First-principles data

triclinic C₂₆H₁₈Se₂ [P-1, No. 2], under 2 GPa / DFT-LDA (remark: doubtful) / hole mass (harmonic mean over directions): 3.225 m_e
rhombohedral As₂SSe₂ [R-3m, No. 166], -1.2% strain applied along the [11-20] axis / vdW-DF-C09 / hole mass (harmonic mean over directions): 0.353 m_e
trigonal InGa₃P₄ (indium gallium phosphide) [P3m1, No. 156], (10-10) biaxial strain, ε = -3% / DFT-LDA / hole mass (harmonic mean over directions): 0.289 m_e
Mg4PbSiO8 [P3m1] / rMS-RPBEl / hole mass (harmonic mean over directions): 3.484 m_e
cubic Ag₃SO₄F [P-43m, No. 215], (001) biaxial strain, ε = -1.2% / HLE17 / hole mass (harmonic mean over directions): 1.530 m_e
orthorhombic Li₃PSe₄ [Pmn2₁, No. 31], (010) biaxial strain, ε = -2.4% / rMS-RPBEl (remark: doubtful) / hole mass (harmonic mean over directions): 1.456 m_e
triclinic C₁₀H₁₄MgN₄O₈ [P-1, No. 2], under 1 GPa / OFR2 (remark: doubtful) / hole mass (harmonic mean over directions): 7.700 m_e
Cs2CdTiO4 [I-4] / r2SCAN meta-GGA (remark: doubtful) / hole mass (harmonic mean over directions): 2.810 m_e
UCdO4 [R-3m], +1.5% biaxial strain in the (0001) plane / r2SCAN meta-GGA / hole mass (harmonic mean over directions): 1.651 m_e / energy relative to the unstrained cell: 3.549 meV/atom / mean in-plane stress, positive in tension: 2.891 GPa
monoclinic Cu₂SiSe₃ [Cc, No. 9], (010) biaxial strain, ε = +0.75% / DFT (PBEsol) (remark: doubtful: the gap is so narrow that the bands may be inverted) / hole mass (harmonic mean over directions): 0.290 m_e
trigonal Mg₄SnSiO₈ [P3m1, No. 156], +1% strain applied along the [1-100] axis / DFT-LDA / hole mass (harmonic mean over directions): 3.340 m_e
CdHg3Mg4S2Se6 [Cm], -2% uniaxial strain along [010] / r2SCAN meta-GGA / hole mass (harmonic mean over directions): 0.276 m_e / energy relative to the unstrained cell: 1.590 meV/atom / uniaxial stress, positive in tension: -0.925 GPa
rhombohedral Ge₂Bi₂S₂Te₃ [R3m, No. 160], biaxially strained by +1.6% in the (0001) plane, cell otherwise fixed / r2SCAN+rVV10 / hole mass (harmonic mean over directions): 0.485 m_e / energy relative to the unstrained cell: 4.327 meV/atom / mean in-plane stress, positive in tension: 1.593 GPa
trigonal CsHgScF₆ (cesium mercury scandium fluoride) [P312, No. 149] / HSE06 hybrid DFT (remark: doubtful: two programs disagree under PBEsol) / hole mass (harmonic mean over directions): 6.020 m_e
rhombohedral COSe [R3m, No. 160], under 2 GPa / rev-vdW-DF2 / hole mass (harmonic mean over directions): 1.750 m_e
orthorhombic Mg₈SeTe₇ [Pmm2, No. 25], +4.5% [010] uniaxial strain, lateral dimensions fixed / DFT (PBEsol) / hole mass (harmonic mean over directions): 0.425 m_e / energy relative to the unstrained cell: 11.15 meV/atom / uniaxial stress, positive in tension: 2.391 GPa